- orthorhombic NbPS [No. 71], r2SCAN-optimized geometry with lattice parameters a < b < c: LAK G/A (ballistic) across (001) 0.174 ×10¹⁵ S/m², G/A (ballistic) across (100) 0.363 ×10¹⁵ S/m², G/A (ballistic) across (010) 0.327 ×10¹⁵ S/m², G/A (ballistic) across (110) 0.374 ×10¹⁵ S/m², G/A (ballistic) across (101) 0.356 ×10¹⁵ S/m², G/A (ballistic) across (011) 0.324 ×10¹⁵ S/m²
- Nb-substituted 2H-MoTe2 (P63/mmc, 3.12% of Mo replaced, N_Nb = 4.1×10²⁰ cm⁻³), neutral dopants periodically arranged in the layered bulk, cell fixed to the undoped r2SCAN+rVV10 one, spin-orbit interaction omitted: r2SCAN on r2SCAN+rVV10 geometries (remark: the same calculation in HSE06 missed its lab check) calculated energy gap change of the dopant-free host with an equal number of holes in a homogeneous neutralizing background 0.004 eV
- amorphous InGaZnO4, O atom (neighbours Ga at 1.83 Å (which has 4 O), Zn at 1.90 Å (4 O), In at 2.17 Å (5 O)), defect-free, quenched sample 4: HSE06 ΔSCF on r2SCAN geometries (remark: not checked against measurements; a learned potential made the glass) core-electron binding energy shift ΔCEBE of O 1s from the O mean in the defect-free film 0.21 eV
- amorphous SiO2 bearing 2.1 trimethylsiloxy groups and 2.1 OH groups per nm², etch step (*O)3Si(OSi(CH3)3) + HCl(g) → (*O)2SiCl(OSi(CH3)3) + *OH (HCl breaking the Si-O back bond), scission of the 1.65 Å bond at the Si with starting Si-O bonds of 1.59, 1.61, 1.65 and 1.65 Å, in-plane cell area 1.45 nm²: HSE06-D3(BJ)//r2SCAN+rVV10 (remark: r2SCAN+rVV10 missed its lab check on barriers; one patch of a glass that a learned potential made; one site of one small amorphous model) intrinsic activation barrier (referenced to the adsorbed reactants) 1.62 eV, transition state energy ETS referenced to the free reactants 1.26 eV, Ea,rev 2.20 eV
- CH3CH2CH3* → CH3CHCH3* + H* on C49 TiSi2(021) (Si-terminated, a < c < b setting): harmonic transition-state theory on rev-vdW-DF2 (remark: this method missed its lab check on barriers) log10 kf(200 °C) in s⁻¹ -1.4, log10 kf(300 °C) in s⁻¹ 1.0, log10 kf(400 °C) in s⁻¹ 2.7, log10 of the reverse rate coefficient in s⁻¹ per surface site at 300 °C, for unit coverages of the reacting species -1.3, log₁₀ of the surface reaction probability per collision from the gas phase at 300 °C -11.7
- O at an interstitial site in amorphous In-Ga-Zn oxide (In:Ga:Zn = 3:1:2 at. ratio), at a site where it rests at charge 0 as a peroxide ion, with O bonded to Ga at 1.92 Å, Zn at 1.98 Å, and O bonded to Ga at 2.02 Å, Ga at 2.09 Å, Fermi level at the conduction band minimum, against ½O2: DFT (r2SCAN) (remark: a learned potential made the glass; not checked against measurements, and a related check on crystals missed; one site in one model) formation energy in charge state 0 0.71 eV, formation energy in charge state -2 -0.19 eV
- clean (111) surface of iridium, surface Ir atom (bonded to H and 9 Ir; level with the adsorbate-free surface's top heavy atom; one of 2 alike) beside reacted SiH2Cl2 (split into Cl2Si (on Ir) and 2 × H (on Ir)), 0.98 nm⁻² coverage: r2SCAN ΔSCF on r2SCAN+rVV10 geometries (remark: its lab check passed, but had no case like this; other products may be lower) Ir 4f7/2 core-level binding energy relative to EF (calibrated against one experimental peak) 60.37 eV, ΔEB(Ir 4f7/2) relative to the substrate line -0.44 eV, initial-state contribution to the Ir 4f7/2 core-level shift relative to the substrate peak -0.46 eV, final-state relaxation term in BE(Ir 4f7/2) − BE(substrate Ir 4f7/2) 0.02 eV
- bare W(110), reaction MoCl5 → MoCl4* + Cl* at a full inhibitor layer of 1-hexene (bound by BuCHCH2 → C6H11* + ½ H2; 3.4 per nm²), less one molecule per cell,, 1.48 nm² cell, gas at 10 Pa: transition-state theory on r2SCAN+rVV10 (remark: not checked against measurements; an unconfirmed saddle; the inhibitors move aside, over an unknown barrier; with estimated vibrations) activation energy of the reaction from the adsorbed state, from the local Arrhenius slope at 400 °C 0.15 eV, log10(A / s⁻¹) for the reaction from the adsorbed state at 400 °C 13.2, log10 of the first-order rate constant for reaction of the adsorbed species, in s⁻¹, at 400 °C 12.1, log10 of the backward rate constant (s⁻¹) at 400 °C 11.3, log10 of the forward rate per site in s⁻¹ at 400 °C, ignoring the reverse reaction 4.1
- gas-phase dissociation SiH3(dmp)⁺ (rearranged) → SiH3⁺ + dmp, dmp: 3-dimethylaminopropyl: ωB97M-V//ωB97X-D3(BJ) (remark: not checked against measurements) D(0 K) 3.99 eV
- Nb5B6 [Cmmm], r2SCAN structure, axes a < c < b: LAK Fermi velocity averaged over the Fermi surface 6.59 ×10⁵ m/s
- cubic carbon (C) [No. 227], substitutional F atom (F_C), total magnetic moment 2 μB for q = -1 and 1 μB for q = -2: HISS (remark: such values missed their lab check) PL band width W(0 K) for hole capture by the -2 state 0.18 eV
- CH3CNCH3(a) → CH3NCCH2(a) + H(a) on NiAl(110)-Al/Ni: harmonic transition-state theory on rev-vdW-DF2 (remark: this method missed its lab check on barriers) log10 kf(200 °C) in s⁻¹ 2.7, log10 kf(300 °C) in s⁻¹ 4.4, log10 kf(400 °C) in s⁻¹ 5.6, log10 of the reverse rate coefficient in s⁻¹ per surface site at 300 °C, for unit coverages of the reacting species 5.7
- the gas-phase dissociation PbOCl2 → PbOCl + Cl: PBE0-D3(BJ)//ωB97X-D3(BJ) (remark: not checked against measurements) BDE(0 K) 1.59 eV
- a-In–Ga–Zn–O with cation ratio In:Ga:Zn = 2:1:2, Zn atom (neighbours O at 1.83, 1.85 and 1.97 Å; nearest metal Zn at 2.66 Å; 2.31 Å from the defect) at an O vacancy (charge +1; the missing O was bonded to 1 In and 3 Zn; nearest metals In at 2.2 Å, Zn at 2.2 Å, Zn at 2.3 Å, Zn at 2.5 Å and Zn at 3.7 Å): HSE06 on r2SCAN geometries (remark: a learned potential made the glass; it may ionize in a larger cell; this form is never the stable one in HSE06) spin-up minus spin-down s-electron count in the atomic PAW sphere 0.001 electrons, atomic p spin population (PAW sphere) 0.003 electrons, d-orbital spin population in the atom's PAW sphere 0.005 electrons
- Cl + Mo system (two neutral atoms in free space), lowest-lying state found, measured from the free-atom dissociation limit: scalar-relativistic PBE0 (remark: not checked against measurements) interatomic potential energy U(r) at r = 0.6 Å 756.4 eV, interatomic potential energy U(r) at r = 0.7 Å 465.5 eV, interatomic potential energy U(r) at r = 0.8 Å 292.8 eV, interatomic potential energy U(r) at r = 0.9 Å 183.3 eV, interatomic potential energy U(r) at r = 1 Å 114.9 eV, interatomic potential energy U(r) at r = 1.1 Å 73.91 eV
- the reaction Ti(N(CH3)2)4(g) + 13 AlH(CH3)2(g) → Al3Ti(s) + 4 Al(N(CH3)2)(CH3)2(g) + 6 Al(CH3)3(g) + 13/2 H2(g): ωB97M-V with measured sublimation enthalpies and rev-vdW-DF2's formation energy of the solid (remark: this method missed its lab check) ΔrH(298 K) -7.74 eV